Formula & Symmetry & Method & Result \\
\hline
La4C4SO3 & Cm & DFT (r2SCAN) & calculated density 4.922 g cm⁻³; mean nearest-neighbour distance 2.016 Å; length of lattice vector a 16.00 Å; b 4.059 Å; unit cell dimension c 7.865 Å; ∠(a, c) of the conventional cell 115.4 ° \\
ScTiAu2 & P4/mmm & DFT (r2SCAN) & calculated density 11.03 g cm⁻³; mean nearest-neighbour distance 2.865 Å; length of lattice vector a 3.376 Å; unit cell dimension c 6.428 Å; avg. NN distance at the Au site (13 neighbors) 3.044 Å \\